Simulation summary

crystal & symmetry & theory & average volume per atom [Å^3/atom] \\
\hline
Y3P2Se & P-3m1 & DFT-r2SCAN & 23 \\
ZrNb3O6 & R-3 & DFT-r2SCAN & 14 \\